CoNiSi4 (P4/mmm, tetragonal), Si 2p core electrons, reference: silicon, in space group 227 by r²SCAN → E_B referred to the Fermi level 99.69 eV, core-level binding energy shift 0.90 eV, initial-state contribution to the core-level shift 1.06 eV, core-hole screening contribution to the binding energy shift -0.16 eV
1T-platinum(IV) selenide, Pt 4f7/2 core electrons by HSE → E_B referred to the Fermi level 72.07 eV
antifluorite dirhodium phosphide, P 2p core electrons, reference: CoP, in space group 62 by r²SCAN → E_B referred to the Fermi level 129.80 eV, core-level binding energy shift 0.30 eV, initial-state contribution to the core-level shift 0.00 eV, core-hole screening contribution to the binding energy shift 0.30 eV
sigma-phase Nb2Pt, Pt 4f core electrons, reference: platinum, in space group 225 by r²SCAN → E_B referred to the Fermi level 72.22 eV, core-level binding energy shift 1.15 eV, initial-state contribution to the core-level shift 0.80 eV, core-hole screening contribution to the binding energy shift 0.35 eV
Hf5Si3 (P63/mcm), Si 2p core level, reference: silicon, in space group 227 by r²SCAN → E_B referred to the Fermi level 98.37 eV, core-level binding energy shift -0.42 eV, initial-state contribution to the core-level shift -0.18 eV, core-hole screening contribution to the binding energy shift -0.25 eV
ε1-tricopper germanide (Pmmn, orthorhombic), Cu 2p core electrons, reference: copper, in space group 225 by r²SCAN → E_B referred to the Fermi level 933.21 eV, core-level binding energy shift 0.51 eV, initial-state contribution to the core-level shift 0.40 eV, core-hole screening contribution to the binding energy shift 0.10 eV
AlB2-type scandium diboride (P6/mmm, hexagonal), Sc 2p3/2 core electrons by HSE → E_B referred to the Fermi level 397.57 eV
TaCr2 (Fd-3m), Cr 2p core level, reference: chromium, in space group 229 by r²SCAN → E_B referred to the Fermi level 574.11 eV, core-level binding energy shift -0.15 eV, initial-state contribution to the core-level shift -0.15 eV, core-hole screening contribution to the binding energy shift -0.01 eV
Ti3NbN4 (Pm-3m, cubic), N 1s core electrons, reference: TiN, in space group 225 by r²SCAN → E_B referred to the Fermi level 397.38 eV, core-level binding energy shift 0.21 eV, initial-state contribution to the core-level shift 0.27 eV, core-hole screening contribution to the binding energy shift -0.06 eV
cubic Laves phase ZrW2, Zr 3d core electrons, reference: zirconium, in space group 194 by r²SCAN → E_B referred to the Fermi level 178.75 eV, core-level binding energy shift -0.05 eV, initial-state contribution to the core-level shift -0.34 eV, core-hole screening contribution to the binding energy shift 0.29 eV
Ti6Ir7Ga16 (Fm-3m, cubic), Ir 4f core electrons, reference: iridium, in space group 225 by r²SCAN → E_B referred to the Fermi level 59.99 eV, core-level binding energy shift -0.81 eV, initial-state contribution to the core-level shift -1.15 eV, core-hole screening contribution to the binding energy shift 0.33 eV
Sr2MoO4 (Immm, orthorhombic), Sr 3d core electrons, reference: strontium, in space group 225 by r²SCAN → E_B referred to the Fermi level 133.33 eV, core-level binding energy shift -0.87 eV, initial-state contribution to the core-level shift -1.81 eV, core-hole screening contribution to the binding energy shift 0.94 eV